LiMnAs (F-43m) by DFT (r2SCAN) -> shear modulus 40 GPa, Young's modulus 96 GPa
cubic perovskite LaAlO3 by DFT (r2SCAN) -> shear modulus 144 GPa, Young's modulus 352 GPa
InVO3 (R3c) by r²SCAN+U -> shear modulus 76 GPa, Young's modulus 200 GPa
orthorhombic Be3SiB2 (Pnma, #62) by DFT (r2SCAN) -> shear modulus 183 GPa, Young's modulus 398 GPa
antifluorite Rb2O (Fm-3m) by DFT (r2SCAN) -> shear modulus 11 GPa, Young's modulus 28 GPa
cubic Mn3SnC (Pm-3m, #221) by DFT (r2SCAN) -> shear modulus 61.9 GPa, Young's modulus 152 GPa
rhombohedral MnBe3 (R-3m, #166) by DFT (r2SCAN) -> shear modulus 138 GPa, Young's modulus 292 GPa
Fe4Al9 (I4/mmm) by DFT (r2SCAN) -> shear modulus 100 GPa, Young's modulus 235 GPa
Pd3Sn2Se2 (R-3m) by r²SCAN+rVV10 -> shear modulus 22 GPa, Young's modulus 61 GPa
rhombohedral CaVN2 (R-3m, #166) by DFT (r2SCAN) -> shear modulus 134 GPa, Young's modulus 328 GPa
monoclinic LiMnMoO4F (C2/c, #15) by DFT (r2SCAN) -> shear modulus 26 GPa, Young's modulus 68 GPa
monoclinic Ba4Ni2O7 (C2/m, #12) by DFT (r2SCAN) -> shear modulus 44 GPa, Young's modulus 115 GPa